Simulation summary

According to r²SCAN+rVV10, HfCl4 adsorbed on a full inhibitor layer of (dimethylamino)trimethylsilane (bound by SiMe3(NMe2) → SiC3H9* + C2H6N*; 1.1 per nm²), less one molecule per cell, on (2×1)-O/Mo(110) with 1/2 ML of O at 3-fold sites (1.82 nm² supercell) has a shortest distance from the molecule's Hf to the surface's Mo of 3.15 Å, a shortest distance from the molecule's Hf to the surface's O of 2.13 Å, a height of the precursor's Hf above the undisturbed layer's top heavy atom of -0.9 Å and a net Bader charge of the adsorbed molecule of -0.02 e.